Simulation summary

SCAN gives a neutral vacant Cs site in CsH (P63/mmc) (36-atom supercell, Cs-rich conditions) (remark: doubtful: it includes the strain energy of another functional's geometry) a formation energy E_f of 3.02 eV.
HSE06 gives a neutral Sc vacancy in ScPtAg (P4/nmm) (24-atom cell, from the pure elements) (remark: doubtful: it includes the strain energy of another functional's geometry) a formation energy E_f of 4.12 eV.
r²SCAN+rVV10 predicts that a neutral vacant Y site (next to 6 Sb) in Y4Sb3Bi (Pm-3m) (relative to the pure elements, supercell of 32 atoms) has a formation energy E_f of 5.46 eV.
r2SCAN predicts that a neutral In antisite on the Hf site (site 2 of 2) in InHf2Te4 (P2/m) (relative to the pure elements, supercell of 28 atoms) has a formation energy E_f of 1.33 eV.
r²SCAN+SOC predicts that a neutral vacant Ca site in In2Rh4LaCa (P-6m2) (relative to the pure elements, supercell of 32 atoms) (remark: doubtful: it includes the strain energy of another functional's geometry) has a formation energy E_f of 3.59 eV.
HSE06 gives a neutral Ca antisite on the Mg site in AuMgCa2 (P4/mmm) (relative to the pure elements, supercell of 32 atoms) (remark: doubtful: it includes the strain energy of another functional's geometry) a formation energy E_f of 0.42 eV.
PBEsol predicts that a neutral Ir antisite on the Sc site in InIrSc2O8 (Cmmm) (relative to the pure elements, supercell of 24 atoms) has a formation energy E_f of 5.92 eV.
PBEsol gives a neutral vacant Nb site (site 1 of 4) in TaNb4TiC6 (P1) (relative to the pure elements, supercell of 36 atoms) (remark: doubtful: it relaxed to a cell whose proportions differ from the given one's by over 8%) a formation energy E_f of 5.38 eV.
PET-MAD-S 1.6 (machine-learned potential) gives a neutral Cu self-interstitial in Al2CuPt2Ru (P-4m2) (relative to the pure elements, supercell of 24 atoms) (remark: doubtful: the cells may differ in a second way, such as a distortion that only some of them made, so their differences needn't come from the stated change) a formation energy E_f of -1.16 eV.
PBEsol predicts that a neutral Sn antisite on the Zn site in SnGa2ZnN4 (I-4) (relative to the pure elements, supercell of 40 atoms) has a formation energy E_f of 2.70 eV.
r2SCAN predicts that a neutral vacant Ba site in CuBaAs (P63/mmc) (relative to the pure elements, supercell of 24 atoms) (remark: doubtful) has a formation energy E_f of 3.81 eV.
OFR2 predicts that a neutral vacant Ge site (site 14 of 15) in SnGe15 (R3m) (48-atom supercell, Sn-rich conditions) (remark: doubtful: it includes the strain energy of another functional's geometry) has a formation energy E_f of 2.68 eV.
r2SCAN predicts that neutral O at an interstitial site in MnSc6As2 (P-62m) (relative to the pure elements, supercell of 27 atoms) has a formation energy E_f of -5.47 eV.
BEEF-vdW gives a neutral Bi antisite on the Te site (site 1 of 2) in Bi3Sc8AsTe4 (R-3m) (relative to the pure elements, supercell of 32 atoms) (remark: doubtful: it includes the strain energy of another functional's geometry) a formation energy E_f of 1.07 eV.
r²SCAN+rVV10 predicts that a neutral Ni vacancy (site 2 of 3) in PdNi3Se6 (R3) (30-atom cell, from the pure elements) has a formation energy E_f of 1.45 eV.
r2SCAN gives a neutral Rh antisite on the Ge site in Al4RhMg2Ge2 (C2/m) (relative to the pure elements, supercell of 36 atoms) (remark: doubtful) a formation energy E_f of -1.47 eV.
PET-OMAD-S (machine-learned potential) gives a neutral Zn vacancy in Ba3Zn2Sn2 (C2/m) (28-atom cell, from the pure elements) a formation energy E_f of 0.55 eV.
MACE-MPA-0 (machine-learned potential) gives a neutral Cu-on-Al antisite (site 2 of 4) in Rh2CuAgAl8 (P-1) (24-atom cell, from the pure elements) a formation energy E_f of -0.40 eV.
r2SCAN gives a neutral Ni vacancy (next to 4 Fe, 6 Ni and 2 Pt) in Fe3Pt2Ni7 (P4/mmm) (48-atom cell, from the pure elements) a formation energy E_f of 1.66 eV.
r2SCAN gives a neutral vacant Zn site (next to 2 Zn) in AlZn3Sr3 (P-1) (relative to the pure elements, supercell of 28 atoms) a formation energy E_f of 0.71 eV.
HSE06 gives a neutral vacant In site (3-fold site) in In3Rh2La3 (P-1) (relative to the pure elements, supercell of 32 atoms) (remark: doubtful: it includes the strain energy of another functional's geometry) a formation energy E_f of 2.32 eV.
PET-OMat-S (machine-learned potential) predicts that a neutral Hf antisite on the Ti site in Ti3Hf3Ge2Si (P31m) (relative to the pure elements, supercell of 27 atoms) has a formation energy E_f of 0.40 eV.
vdW-DF3-opt2 gives neutral H at an interstitial site in CuPt2Y (P4/mmm) (relative to the pure elements, supercell of 32 atoms) (remark: doubtful: it includes the strain energy of another functional's geometry) a formation energy E_f of 0.57 eV.
r²SCAN+SOC predicts that a neutral Ta-on-Nb antisite in TaNbMo6 (P4/mmm) (32-atom cell, from the pure elements) has a formation energy E_f of -0.13 eV.